Computed values

Formula  Symmetry  Case  Theory  Remark  Result
2H-WSe2  P63/mmc  Ta on W's site next to a vacancy of Se, 2H polytype, at the measured lattice, charge -1, atom: Se with 2 W at 2.50 Å and 1 Ta at 2.54 Å, 2.5 Å from the defect  PBEsol ΔSCF on r²SCAN geometries  such values missed their lab check, which had only other elements  ΔBE(Se 3d) vs. defect-free bulk -0.67 eV
monoclinic hafnium dioxide  P21/c  calcium–hydrogen defect pair (Ca_Hf–H_i), overall spin moment 1 μB when the defect charge is -2, 0 μB when it is -3, metastable arrangement when it is -2  DFT (r2SCAN)  one charge is never the lowest (negative U); the pair isn't bound at some charges; such values missed their lab check  Franck–Condon shift dFC in charge state -2, from the geometry of charge state -3 1.51 eV; Huang–Rhys factor in charge state -2, starting from the geometry of charge state -3 51; energy of the effective phonon mode at charge -2, 1D configuration coordinate for the -2/-3 transition 26 meV; Franck–Condon shift dFC in charge state -3, from the geometry of charge state -2 2.11 eV; Huang–Rhys factor in charge state -3, starting from the geometry of charge state -2 57; energy of the effective phonon mode at charge -3, 1D configuration coordinate for the -2/-3 transition 34 meV